Relaxed structures from a DFT study of these cases:
- a 2-atom Sn cluster on β-Si3N4(10-10) with 4.5 NH2 and 4.5 NH per nm²
- a single Sn adatom on β-Si3N4(10-10) with 4.5 NH2 and 4.5 NH per nm²
- a 3-atom Sn cluster on β-Si3N4(10-10) with 4.5 NH2 and 4.5 NH per nm²
- a 4-atom Sn cluster on β-Si3N4(10-10) with 4.5 NH2 and 4.5 NH per nm²
- a 5-atom Sn cluster on β-Si3N4(10-10) with 4.5 NH2 and 4.5 NH per nm²
- a 6-atom Sn cluster on β-Si3N4(10-10) with 4.5 NH2 and 4.5 NH per nm²

They can include metastable forms and reference structures, such as a clean host or a free molecule. Learned potentials proposed many of the starting structures, and made any amorphous part.

A slab (H30N54Si36Sn5), relaxed in r2SCAN+rVV10 with the first 48 atoms held:
125
Lattice="11.5584 0 0 -1.5723 11.451 0 0 0 27.6" pbc="T T F"
H 10.956 0.417 2
H 8.768 2.326 2
H 6.58 4.234 2
H 4.391 6.142 2
H 2.203 8.051 2
H 0.014 9.96 2
H 4.838 0.961 3.159
H 2.649 2.87 3.159
H 0.461 4.778 3.159
H 9.831 6.686 3.159
H 7.642 8.595 3.159
H 5.454 10.504 3.159
Si 10.872 0.317 3.477
Si 8.683 2.225 3.477
Si 6.495 4.134 3.477
Si 4.306 6.042 3.477
Si 2.118 7.951 3.477
Si -0.071 9.859 3.477
N 5.232 0.477 3.956
N 9.247 0.663 3.975
N 3.044 2.386 3.956
N 7.058 2.571 3.975
N 0.855 4.294 3.956
N 4.87 4.48 3.975
N 10.225 6.203 3.956
N 2.681 6.388 3.975
N 8.037 8.111 3.956
N 0.493 8.297 3.975
N 5.848 10.02 3.956
N 9.863 10.205 3.975
N 0.355 1.511 4.179
N 9.725 3.42 4.179
N 7.536 5.328 4.179
N 5.348 7.237 4.179
N 3.159 9.145 4.179
N 0.971 11.054 4.179
Si 1.998 1.186 4.629
Si -0.19 3.095 4.629
Si 9.18 5.004 4.629
Si 6.991 6.912 4.629
Si 4.803 8.82 4.629
Si 2.614 10.729 4.629
Si 6.138 1.516 4.997
Si 3.95 3.425 4.997
Si 1.761 5.333 4.997
Si -0.427 7.242 4.997
Si 8.943 9.15 4.997
Si 6.754 11.059 4.997
N 5.065 2.509 5.949
N 2.873 4.417 5.943
N 0.683 6.322 5.939
N 10.059 8.233 5.945
N 7.875 10.145 5.949
N 7.256 0.602 5.951
N 2.126 1.275 6.362
N -0.063 3.187 6.359
N 9.303 5.099 6.357
N 7.096 6.989 6.353
N 4.91 8.896 6.356
N 2.738 10.812 6.358
Si 3.259 0.363 7.307
Si 1.074 2.291 7.304
Si 10.43 4.191 7.307
Si 8.229 6.088 7.31
Si 6.037 7.982 7.313
Si 3.861 9.895 7.316
Si 7.374 0.732 7.679
Si 5.195 2.655 7.676
Si 3.011 4.565 7.668
Si 0.819 6.459 7.659
Si 10.183 8.358 7.668
Si 7.99 10.261 7.676
N 4.642 4.233 8.138
N 2.452 6.141 8.129
N 0.267 8.036 8.126
N 9.022 0.4 8.153
N 6.831 2.314 8.162
N 9.646 9.946 8.158
N 4.145 1.444 8.31
N 1.976 3.347 8.313
N -0.205 5.243 8.288
N 9.148 7.157 8.27
N 6.949 9.06 8.271
N 4.755 10.982 8.292
N 0.169 1.249 8.376
N 9.535 3.151 8.377
N 7.343 5.059 8.386
N 5.151 6.967 8.405
N 2.967 8.876 8.406
N 0.788 10.776 8.379
Si 10.089 1.578 8.8
Si 1.327 9.19 8.837
Si -0.846 11.13 8.797
Si 7.897 3.489 8.857
Si 5.711 5.387 8.88
Si 3.518 7.288 8.87
H 2.393 2.866 9.1
H 4.482 1.015 9.163
H 0.055 4.868 9.189
H 4.926 10.681 9.249
H 9.072 7.057 9.277
H 6.962 8.896 9.273
N 1.074 9.016 10.544
N 10.007 1.38 10.567
N 7.887 3.23 10.571
N 5.661 5.071 10.568
N 3.42 6.964 10.553
N -0.957 11.05 10.574
H 9.101 1.788 10.862
H 6.948 3.321 10.95
H 0.607 8.18 10.863
H -0.351 10.27 10.877
H 1.01 0.434 10.999
H 10.718 1.933 11.041
H 4.743 5.262 10.956
H 2.508 6.856 10.968
H 8.456 3.906 11.073
H 6.33 5.607 11.115
H 4.027 7.486 11.179
H 1.826 9.259 11.176
Sn 8.485 10.658 11.562
Sn 8.4 7.832 11.977
Sn 5.75 9.948 11.954
Sn 6.272 7.896 13.82
Sn 8.045 10.133 14.306

A slab (H30N54Si36Sn5), relaxed in r2SCAN+rVV10 with the first 48 atoms held:
125
Lattice="11.5584 0 0 -1.5723 11.451 0 0 0 27.6" pbc="T T F"
H 10.956 0.417 2
H 8.768 2.326 2
H 6.58 4.234 2
H 4.391 6.142 2
H 2.203 8.051 2
H 0.014 9.96 2
H 4.838 0.961 3.159
H 2.649 2.87 3.159
H 0.461 4.778 3.159
H 9.831 6.686 3.159
H 7.642 8.595 3.159
H 5.454 10.504 3.159
Si 10.872 0.317 3.477
Si 8.683 2.225 3.477
Si 6.495 4.134 3.477
Si 4.306 6.042 3.477
Si 2.118 7.951 3.477
Si -0.071 9.859 3.477
N 5.232 0.477 3.956
N 9.247 0.663 3.975
N 3.044 2.386 3.956
N 7.058 2.571 3.975
N 0.855 4.294 3.956
N 4.87 4.48 3.975
N 10.225 6.203 3.956
N 2.681 6.388 3.975
N 8.037 8.111 3.956
N 0.493 8.297 3.975
N 5.848 10.02 3.956
N 9.863 10.205 3.975
N 0.355 1.511 4.179
N 9.725 3.42 4.179
N 7.536 5.328 4.179
N 5.348 7.237 4.179
N 3.159 9.145 4.179
N 0.971 11.054 4.179
Si 1.998 1.186 4.629
Si -0.19 3.095 4.629
Si 9.18 5.004 4.629
Si 6.991 6.912 4.629
Si 4.803 8.82 4.629
Si 2.614 10.729 4.629
Si 6.138 1.516 4.997
Si 3.95 3.425 4.997
Si 1.761 5.333 4.997
Si -0.427 7.242 4.997
Si 8.943 9.15 4.997
Si 6.754 11.059 4.997
N 7.256 0.598 5.946
N 5.067 2.509 5.946
N 2.884 4.419 5.948
N 0.692 6.32 5.946
N 10.058 8.228 5.941
N 7.871 10.14 5.947
N 2.112 1.293 6.359
N -0.084 3.197 6.358
N 9.281 5.098 6.354
N 7.088 6.999 6.356
N 4.907 8.915 6.356
N 2.728 10.832 6.358
Si 3.24 0.379 7.315
Si 1.051 2.289 7.315
Si 10.42 4.198 7.312
Si 8.239 6.109 7.301
Si 6.051 8.025 7.303
Si 3.859 9.928 7.315
Si 7.405 0.741 7.671
Si 5.209 2.647 7.666
Si 3.011 4.568 7.671
Si 0.822 6.47 7.67
Si 10.194 8.378 7.662
Si 8.015 10.292 7.672
N 9.05 0.422 8.145
N 6.853 2.326 8.123
N 4.664 4.241 8.139
N 2.469 6.153 8.146
N 0.276 8.051 8.126
N 9.656 9.955 8.138
N 4.165 1.45 8.277
N 1.975 3.362 8.279
N -0.214 5.261 8.286
N 9.155 7.171 8.268
N 6.968 9.086 8.274
N 4.786 10.99 8.287
N 0.16 1.274 8.404
N 9.52 3.19 8.402
N 7.346 5.093 8.404
N 5.156 7.008 8.403
N 2.962 8.912 8.406
N 0.776 10.813 8.406
Si 5.712 5.434 8.794
Si 10.074 1.618 8.878
Si 7.879 3.506 8.851
Si 3.513 7.332 8.859
Si 1.315 9.225 8.853
Si -0.873 11.144 8.858
H -0.524 5.359 9.244
H 4.92 10.711 9.249
H 4.165 1.276 9.27
H 1.732 3.402 9.258
H 8.985 7.138 9.267
H 6.983 8.899 9.271
N 1.177 8.898 10.536
N -1.151 10.991 10.547
N 9.823 1.544 10.581
N 7.583 3.366 10.555
N 5.606 5.308 10.582
N 3.477 7.068 10.576
H 7.809 2.433 10.888
H 5.905 4.365 10.865
H 4.651 5.565 10.876
H 2.542 7.22 10.943
H 0.286 8.565 10.879
H -1.336 10.078 10.942
H 10.231 0.712 10.995
H 10.154 2.352 11.095
H 8.14 4.008 11.117
H 4.081 7.715 11.079
H 0.972 0.083 11.197
H 1.577 9.536 11.209
Sn 6.957 6.638 11.781
Sn 9.747 6.83 12.052
Sn 7.453 9.368 12.22
Sn 9.519 8.796 14.094
Sn 7.484 6.854 14.537

A slab (H30N54Si36Sn5), relaxed in PBEsol with the first 48 atoms held:
125
Lattice="11.5584 0 0 -1.5723 11.451 0 0 0 27.6" pbc="T T F"
H 10.956 0.417 2
H 8.768 2.326 2
H 6.58 4.234 2
H 4.391 6.142 2
H 2.203 8.051 2
H 0.014 9.96 2
H 4.838 0.961 3.159
H 2.649 2.87 3.159
H 0.461 4.778 3.159
H 9.831 6.686 3.159
H 7.642 8.595 3.159
H 5.454 10.504 3.159
Si 10.872 0.317 3.477
Si 8.683 2.225 3.477
Si 6.495 4.134 3.477
Si 4.306 6.042 3.477
Si 2.118 7.951 3.477
Si -0.071 9.859 3.477
N 5.232 0.477 3.956
N 9.247 0.663 3.975
N 3.044 2.386 3.956
N 7.058 2.571 3.975
N 0.855 4.294 3.956
N 4.87 4.48 3.975
N 10.225 6.203 3.956
N 2.681 6.388 3.975
N 8.037 8.111 3.956
N 0.493 8.297 3.975
N 5.848 10.02 3.956
N 9.863 10.205 3.975
N 0.355 1.511 4.179
N 9.725 3.42 4.179
N 7.536 5.328 4.179
N 5.348 7.237 4.179
N 3.159 9.145 4.179
N 0.971 11.054 4.179
Si 1.998 1.186 4.629
Si -0.19 3.095 4.629
Si 9.18 5.004 4.629
Si 6.991 6.912 4.629
Si 4.803 8.82 4.629
Si 2.614 10.729 4.629
Si 6.138 1.516 4.997
Si 3.95 3.425 4.997
Si 1.761 5.333 4.997
Si -0.427 7.242 4.997
Si 8.943 9.15 4.997
Si 6.754 11.059 4.997
N 2.875 4.411 5.949
N 7.879 10.152 5.946
N 7.259 0.603 5.956
N 5.069 2.504 5.955
N 0.691 6.328 5.956
N 10.069 8.243 5.958
N 2.105 1.263 6.361
N -0.079 3.17 6.363
N 9.304 5.093 6.364
N 7.127 7.012 6.364
N 4.949 8.927 6.363
N 2.739 10.822 6.361
Si 3.265 0.384 7.318
Si 1.071 2.284 7.319
Si 10.446 4.196 7.321
Si 8.255 6.107 7.323
Si 6.069 8.014 7.33
Si 3.887 9.925 7.318
Si 7.404 0.756 7.683
Si 5.21 2.651 7.688
Si 3.02 4.554 7.676
Si 0.84 6.466 7.688
Si 10.216 8.376 7.689
Si 8.015 10.284 7.67
N 9.058 0.426 8.139
N 4.662 4.235 8.142
N 2.483 6.139 8.145
N 6.861 2.339 8.171
N 0.302 8.053 8.182
N 9.661 9.966 8.155
N 4.174 1.442 8.299
N 1.972 3.355 8.291
N -0.219 5.272 8.312
N 9.163 7.176 8.339
N 7.005 9.064 8.328
N 4.813 10.983 8.294
N 0.186 1.266 8.445
N 9.558 3.177 8.428
N 7.359 5.091 8.414
N 5.178 6.985 8.422
N 3.003 8.894 8.406
N 0.799 10.813 8.419
Si 10.105 1.603 8.854
Si 7.915 3.518 8.883
Si 5.713 5.395 8.879
Si 3.531 7.308 8.878
Si 1.369 9.239 8.877
Si -0.833 11.14 8.858
H 7.446 8.549 9.093
H 9.548 6.694 9.156
H 4.01 1.382 9.313
H 1.981 3.173 9.301
H -0.059 4.946 9.275
H 4.759 10.84 9.301
N 9.886 1.455 10.621
N 7.904 3.285 10.61
N 5.597 5.048 10.566
N 3.245 7.132 10.573
N 1.196 9.192 10.612
N -0.905 10.881 10.623
H 8.944 1.937 10.787
H -0.267 10.031 10.785
H 9.778 0.484 10.927
H 4.689 4.728 10.922
H 2.994 6.193 10.907
H 6.97 3.476 11
H 1.569 8.304 10.984
H 9.721 10.609 10.951
H 8.574 3.905 11.089
H 1.734 9.95 11.058
H 6.049 5.66 11.245
H 3.897 7.566 11.228
Sn 2.242 3.673 12.047
Sn 4.219 1.697 12.162
Sn -0.024 5.299 12.186
Sn 1.611 0.699 12.408
Sn 10.982 2.563 12.421

A slab (H30N54Si36Sn5), relaxed in rev-vdW-DF2 with the first 48 atoms held:
125
Lattice="11.5584 0 0 -1.5723 11.451 0 0 0 27.6" pbc="T T F"
H 10.956 0.417 2
H 8.768 2.326 2
H 6.58 4.234 2
H 4.391 6.142 2
H 2.203 8.051 2
H 0.014 9.96 2
H 4.838 0.961 3.159
H 2.649 2.87 3.159
H 0.461 4.778 3.159
H 9.831 6.686 3.159
H 7.642 8.595 3.159
H 5.454 10.504 3.159
Si 10.872 0.317 3.477
Si 8.683 2.225 3.477
Si 6.495 4.134 3.477
Si 4.306 6.042 3.477
Si 2.118 7.951 3.477
Si -0.071 9.859 3.477
N 5.232 0.477 3.956
N 9.247 0.663 3.975
N 3.044 2.386 3.956
N 7.058 2.571 3.975
N 0.855 4.294 3.956
N 4.87 4.48 3.975
N 10.225 6.203 3.956
N 2.681 6.388 3.975
N 8.037 8.111 3.956
N 0.493 8.297 3.975
N 5.848 10.02 3.956
N 9.863 10.205 3.975
N 0.355 1.511 4.179
N 9.725 3.42 4.179
N 7.536 5.328 4.179
N 5.348 7.237 4.179
N 3.159 9.145 4.179
N 0.971 11.054 4.179
Si 1.998 1.186 4.629
Si -0.19 3.095 4.629
Si 9.18 5.004 4.629
Si 6.991 6.912 4.629
Si 4.803 8.82 4.629
Si 2.614 10.729 4.629
Si 6.138 1.516 4.997
Si 3.95 3.425 4.997
Si 1.761 5.333 4.997
Si -0.427 7.242 4.997
Si 8.943 9.15 4.997
Si 6.754 11.059 4.997
N 7.26 0.603 5.959
N 5.069 2.505 5.957
N 2.873 4.409 5.95
N 0.688 6.326 5.957
N 10.064 8.239 5.96
N 7.872 10.144 5.952
N 2.086 1.268 6.368
N -0.099 3.173 6.369
N 9.284 5.095 6.369
N 7.108 7.018 6.367
N 4.924 8.933 6.368
N 2.715 10.824 6.368
Si 3.247 0.391 7.33
Si 1.057 2.296 7.331
Si 10.43 4.206 7.331
Si 8.243 6.12 7.333
Si 6.054 8.025 7.335
Si 3.87 9.937 7.332
Si 7.401 0.771 7.69
Si 5.209 2.668 7.689
Si 3.019 4.569 7.678
Si 0.838 6.48 7.689
Si 10.216 8.392 7.692
Si 8.021 10.304 7.676
N 9.06 0.447 8.143
N 4.664 4.256 8.141
N 2.486 6.156 8.143
N 9.67 9.991 8.149
N 6.86 2.359 8.175
N 0.304 8.071 8.174
N 4.167 1.459 8.302
N 1.975 3.365 8.298
N -0.212 5.277 8.306
N 9.168 7.188 8.319
N 6.987 9.095 8.305
N 4.788 11.013 8.307
N 7.348 5.122 8.448
N 2.988 8.925 8.445
N 0.175 1.296 8.479
N 9.548 3.207 8.468
N 5.167 7.02 8.454
N 0.792 10.841 8.465
Si 10.091 1.626 8.887
Si 7.899 3.543 8.91
Si 5.697 5.425 8.899
Si 3.511 7.334 8.899
Si 1.346 9.255 8.908
Si -0.848 11.167 8.887
H 3.944 1.454 9.303
H 1.907 3.249 9.313
H -0.127 5.012 9.294
H 9.36 6.85 9.263
H 7.059 8.848 9.291
H 4.552 11.037 9.298
N 7.842 3.308 10.637
N 5.528 5.089 10.585
N 3.176 7.146 10.582
N 1.102 9.17 10.632
N 9.848 1.459 10.654
N -0.987 10.914 10.655
H 8.912 1.921 10.823
H -0.408 10.045 10.827
H 4.629 4.73 10.916
H 2.981 6.208 10.936
H 9.619 10.678 10.948
H 9.737 0.485 10.951
H 6.9 3.457 11.016
H 1.362 8.255 11.013
H 8.475 3.937 11.146
H 1.64 9.88 11.146
H 5.919 5.727 11.277
H 3.716 7.674 11.267
Sn 4.194 1.646 12.136
Sn 2.186 3.61 12.145
Sn -0.026 5.335 12.139
Sn 1.532 0.62 12.587
Sn 10.866 2.559 12.588

A slab (H30N54Si36Sn5), relaxed in PBEsol with the first 48 atoms held:
125
Lattice="11.5584 0 0 -1.5723 11.451 0 0 0 27.6" pbc="T T F"
H 10.956 0.417 2
H 8.768 2.326 2
H 6.58 4.234 2
H 4.391 6.142 2
H 2.203 8.051 2
H 0.014 9.96 2
H 4.838 0.961 3.159
H 2.649 2.87 3.159
H 0.461 4.778 3.159
H 9.831 6.686 3.159
H 7.642 8.595 3.159
H 5.454 10.504 3.159
Si 10.872 0.317 3.477
Si 8.683 2.225 3.477
Si 6.495 4.134 3.477
Si 4.306 6.042 3.477
Si 2.118 7.951 3.477
Si -0.071 9.859 3.477
N 5.232 0.477 3.956
N 9.247 0.663 3.975
N 3.044 2.386 3.956
N 7.058 2.571 3.975
N 0.855 4.294 3.956
N 4.87 4.48 3.975
N 10.225 6.203 3.956
N 2.681 6.388 3.975
N 8.037 8.111 3.956
N 0.493 8.297 3.975
N 5.848 10.02 3.956
N 9.863 10.205 3.975
N 0.355 1.511 4.179
N 9.725 3.42 4.179
N 7.536 5.328 4.179
N 5.348 7.237 4.179
N 3.159 9.145 4.179
N 0.971 11.054 4.179
Si 1.998 1.186 4.629
Si -0.19 3.095 4.629
Si 9.18 5.004 4.629
Si 6.991 6.912 4.629
Si 4.803 8.82 4.629
Si 2.614 10.729 4.629
Si 6.138 1.516 4.997
Si 3.95 3.425 4.997
Si 1.761 5.333 4.997
Si -0.427 7.242 4.997
Si 8.943 9.15 4.997
Si 6.754 11.059 4.997
N 2.878 4.422 5.949
N 0.689 6.328 5.945
N 7.258 0.604 5.958
N 5.069 2.512 5.955
N 10.062 8.235 5.952
N 7.878 10.146 5.956
N 2.136 1.278 6.367
N -0.055 3.186 6.364
N 9.318 5.103 6.363
N 7.107 6.99 6.358
N 4.923 8.899 6.361
N 2.753 10.815 6.364
Si 3.275 0.371 7.317
Si 1.088 2.298 7.317
Si 10.446 4.197 7.321
Si 8.247 6.095 7.323
Si 6.055 7.987 7.325
Si 3.88 9.901 7.329
Si 7.387 0.738 7.691
Si 5.209 2.662 7.686
Si 3.022 4.569 7.679
Si 0.831 6.462 7.671
Si 10.197 8.365 7.68
Si 8.004 10.265 7.689
N 2.466 6.147 8.148
N 0.284 8.044 8.141
N 9.036 0.407 8.164
N 6.845 2.322 8.177
N 4.657 4.241 8.151
N 9.662 9.955 8.17
N 4.155 1.452 8.339
N 1.997 3.344 8.345
N -0.175 5.234 8.316
N 9.171 7.156 8.293
N 6.965 9.062 8.297
N 4.765 10.989 8.325
N 0.188 1.257 8.404
N 9.554 3.155 8.399
N 7.363 5.066 8.407
N 5.172 6.973 8.427
N 2.99 8.881 8.429
N 0.809 10.782 8.399
Si 10.105 1.58 8.832
Si -0.828 11.135 8.825
Si 7.917 3.494 8.885
Si 5.73 5.39 8.906
Si 3.538 7.29 8.897
Si 1.347 9.195 8.858
H 2.514 2.789 9.037
H 4.569 0.964 9.137
H 0.209 4.764 9.138
H 9.092 7.056 9.313
H 7.014 8.871 9.307
H 4.999 10.637 9.264
N 10.002 1.368 10.601
N 7.906 3.231 10.606
N 5.684 5.064 10.601
N 3.456 6.957 10.586
N 1.097 9.034 10.578
N -0.929 11.031 10.606
H 9.081 1.802 10.881
H 0.642 8.177 10.892
H -0.284 10.248 10.886
H 1.029 0.428 11.039
H 6.95 3.373 10.969
H 4.748 5.276 10.971
H 2.539 6.837 11.009
H 10.72 1.919 11.085
H 8.488 3.92 11.098
H 6.346 5.639 11.142
H 4.073 7.493 11.21
H 1.881 9.261 11.193
Sn 8.511 10.616 11.57
Sn 8.444 7.785 11.991
Sn 5.783 9.874 11.977
Sn 6.32 7.819 13.822
Sn 8.07 10.062 14.316

A slab (H30N54Si36Sn5), relaxed in rev-vdW-DF2 with the first 48 atoms held:
125
Lattice="11.5584 0 0 -1.5723 11.451 0 0 0 27.6" pbc="T T F"
H 10.956 0.417 2
H 8.768 2.326 2
H 6.58 4.234 2
H 4.391 6.142 2
H 2.203 8.051 2
H 0.014 9.96 2
H 4.838 0.961 3.159
H 2.649 2.87 3.159
H 0.461 4.778 3.159
H 9.831 6.686 3.159
H 7.642 8.595 3.159
H 5.454 10.504 3.159
Si 10.872 0.317 3.477
Si 8.683 2.225 3.477
Si 6.495 4.134 3.477
Si 4.306 6.042 3.477
Si 2.118 7.951 3.477
Si -0.071 9.859 3.477
N 5.232 0.477 3.956
N 9.247 0.663 3.975
N 3.044 2.386 3.956
N 7.058 2.571 3.975
N 0.855 4.294 3.956
N 4.87 4.48 3.975
N 10.225 6.203 3.956
N 2.681 6.388 3.975
N 8.037 8.111 3.956
N 0.493 8.297 3.975
N 5.848 10.02 3.956
N 9.863 10.205 3.975
N 0.355 1.511 4.179
N 9.725 3.42 4.179
N 7.536 5.328 4.179
N 5.348 7.237 4.179
N 3.159 9.145 4.179
N 0.971 11.054 4.179
Si 1.998 1.186 4.629
Si -0.19 3.095 4.629
Si 9.18 5.004 4.629
Si 6.991 6.912 4.629
Si 4.803 8.82 4.629
Si 2.614 10.729 4.629
Si 6.138 1.516 4.997
Si 3.95 3.425 4.997
Si 1.761 5.333 4.997
Si -0.427 7.242 4.997
Si 8.943 9.15 4.997
Si 6.754 11.059 4.997
N 0.684 6.322 5.95
N 7.257 0.603 5.962
N 5.066 2.509 5.959
N 2.874 4.418 5.953
N 10.061 8.236 5.956
N 7.878 10.147 5.961
N 2.126 1.276 6.371
N -0.064 3.188 6.369
N 9.302 5.098 6.367
N 7.096 6.99 6.364
N 4.911 8.897 6.367
N 2.74 10.813 6.368
Si 3.268 0.374 7.327
Si 1.082 2.301 7.326
Si 10.436 4.2 7.328
Si 8.238 6.098 7.331
Si 6.047 7.993 7.335
Si 3.872 9.906 7.337
Si 7.389 0.748 7.697
Si 5.209 2.669 7.693
Si 3.024 4.579 7.683
Si 0.833 6.473 7.675
Si 10.196 8.375 7.687
Si 8.005 10.278 7.696
N 2.472 6.162 8.142
N 0.286 8.056 8.145
N 9.04 0.421 8.175
N 6.849 2.336 8.18
N 4.662 4.255 8.15
N 9.664 9.966 8.183
N 4.156 1.459 8.336
N 1.987 3.362 8.337
N -0.197 5.259 8.31
N 9.159 7.17 8.299
N 6.961 9.074 8.301
N 4.767 10.996 8.322
N 0.189 1.272 8.431
N 9.553 3.174 8.431
N 7.361 5.082 8.439
N 0.809 10.795 8.428
N 5.171 6.99 8.46
N 2.989 8.897 8.459
Si 10.103 1.595 8.86
Si 7.911 3.506 8.909
Si 5.723 5.4 8.928
Si 3.53 7.301 8.917
Si 1.342 9.205 8.883
Si -0.83 11.148 8.854
H 4.476 1.037 9.208
H 2.381 2.893 9.153
H 0.011 4.917 9.246
H 9.076 7.07 9.315
H 6.97 8.909 9.313
H 4.928 10.697 9.29
N 10.002 1.378 10.627
N 7.873 3.228 10.631
N 5.643 5.055 10.621
N 3.406 6.947 10.604
N 1.072 9.012 10.599
N -0.94 11.05 10.637
H 9.084 1.783 10.922
H 0.591 8.167 10.905
H -0.302 10.279 10.937
H 6.916 3.33 10.99
H 4.705 5.245 10.987
H 2.477 6.813 10.996
H 0.993 0.454 11.075
H 10.716 1.927 11.12
H 8.44 3.907 11.151
H 6.298 5.604 11.192
H 1.835 9.235 11.239
H 3.992 7.477 11.257
Sn 8.475 10.582 11.639
Sn 8.4 7.726 12.041
Sn 5.705 9.896 12.026
Sn 6.256 7.826 13.899
Sn 8.051 10.063 14.422

A slab (H30N54Si36Sn6), relaxed in r2SCAN+rVV10 with the first 48 atoms held:
126
Lattice="11.5584 0 0 -1.5723 11.451 0 0 0 27.6" pbc="T T F"
H 10.956 0.417 2
H 8.768 2.326 2
H 6.58 4.234 2
H 4.391 6.142 2
H 2.203 8.051 2
H 0.014 9.96 2
H 4.838 0.961 3.159
H 2.649 2.87 3.159
H 0.461 4.778 3.159
H 9.831 6.686 3.159
H 7.642 8.595 3.159
H 5.454 10.504 3.159
Si 10.872 0.317 3.477
Si 8.683 2.225 3.477
Si 6.495 4.134 3.477
Si 4.306 6.042 3.477
Si 2.118 7.951 3.477
Si -0.071 9.859 3.477
N 5.232 0.477 3.956
N 9.247 0.663 3.975
N 3.044 2.386 3.956
N 7.058 2.571 3.975
N 0.855 4.294 3.956
N 4.87 4.48 3.975
N 10.225 6.203 3.956
N 2.681 6.388 3.975
N 8.037 8.111 3.956
N 0.493 8.297 3.975
N 5.848 10.02 3.956
N 9.863 10.205 3.975
N 0.355 1.511 4.179
N 9.725 3.42 4.179
N 7.536 5.328 4.179
N 5.348 7.237 4.179
N 3.159 9.145 4.179
N 0.971 11.054 4.179
Si 1.998 1.186 4.629
Si -0.19 3.095 4.629
Si 9.18 5.004 4.629
Si 6.991 6.912 4.629
Si 4.803 8.82 4.629
Si 2.614 10.729 4.629
Si 6.138 1.516 4.997
Si 3.95 3.425 4.997
Si 1.761 5.333 4.997
Si -0.427 7.242 4.997
Si 8.943 9.15 4.997
Si 6.754 11.059 4.997
N 5.067 2.503 5.949
N 2.874 4.41 5.942
N 0.687 6.325 5.947
N 7.26 0.602 5.953
N 10.063 8.239 5.953
N 7.874 10.145 5.952
N 2.111 1.28 6.35
N -0.084 3.188 6.35
N 9.288 5.101 6.355
N 7.102 7.006 6.359
N 4.918 8.913 6.357
N 2.733 10.825 6.354
Si 3.256 0.384 7.301
Si 1.067 2.297 7.292
Si 10.428 4.202 7.302
Si 8.229 6.099 7.315
Si 6.038 7.996 7.318
Si 3.862 9.912 7.312
Si 7.378 0.747 7.679
Si 5.196 2.652 7.676
Si 3.009 4.553 7.664
Si 0.825 6.459 7.674
Si 10.2 8.362 7.68
Si 7.994 10.271 7.677
N 4.648 4.234 8.13
N 2.466 6.132 8.127
N 9.025 0.407 8.161
N 6.839 2.33 8.157
N 0.284 8.042 8.162
N 9.64 9.947 8.164
N 4.161 1.442 8.284
N 1.969 3.349 8.273
N -0.226 5.262 8.286
N 9.15 7.165 8.292
N 6.96 9.067 8.286
N 4.775 10.984 8.281
N 0.155 1.259 8.358
N 9.525 3.169 8.37
N 7.337 5.086 8.406
N 5.15 6.984 8.416
N 2.972 8.889 8.397
N 0.774 10.799 8.361
Si 10.085 1.6 8.784
Si -0.857 11.144 8.778
Si 7.893 3.508 8.86
Si 5.691 5.395 8.869
Si 3.5 7.302 8.864
Si 1.333 9.232 8.852
H 9.309 6.86 9.242
H 4.002 1.408 9.285
H 1.887 3.249 9.281
H -0.101 4.99 9.257
H 7.019 8.85 9.27
H 4.685 10.886 9.282
N 5.57 5.061 10.549
N 3.207 7.109 10.543
N 10.013 1.509 10.562
N 7.88 3.251 10.576
N 1.107 9.189 10.574
N -0.917 11.062 10.556
H 9.083 1.897 10.818
H -0.384 10.208 10.816
H 1.228 0.385 10.924
H 10.675 2.208 10.942
H 4.677 4.759 10.914
H 2.878 6.211 10.876
H 6.951 3.376 10.967
H 1.368 8.286 10.96
H 8.502 3.872 11.089
H 1.673 9.882 11.06
H 6.032 5.657 11.221
H 3.806 7.541 11.231
Sn 0.896 4.093 11.856
Sn 8.838 11.2 11.887
Sn 3.017 2.194 12.225
Sn 0.469 1.55 13.519
Sn 10.816 4.118 14.198
Sn 2.166 3.623 14.684
